Simulation summary

monoclinic HfO2 (space group P21/c, no. 14), hafnium vacancy defect (v_{Hf}), N↑ − N↓ equivalent to 1 μB at q = -1 and 0 μB at q = -2, higher-lying local minimum at q = -1
functional: DD-r2SCAN
remark: one charge is never the lowest (negative U); such values missed their lab check
photoluminescence linewidth at 0 K for recombination of a conduction-band electron with the defect in charge state -1: 0.54 eV